When the Cu_Ga defect in cubic GaP (charge 0, spin 1, about C3v symmetry, nucleus: Cu with 4 P at 2.27 to 2.32 Å, part of the defect and with the most spin) is calculated with HSE06 (remark: transition-metal guests' couplings missed their lab check; sensitive to the k-mesh; much of the isotropic part may be the PAW potential's error; rough, as it's sensitive to the k-mesh; the orbital term is left out, and may be large), the principal ⁶³Cu hyperfine value (smallest in size) is -72.1 MHz, the principal ⁶³Cu hyperfine value (middle in size) is -72.1 MHz, the principal ⁶³Cu hyperfine value (largest in size) is -167 MHz and the core-polarization part of the isotropic ⁶³Cu hyperfine coupling is -38.4 MHz.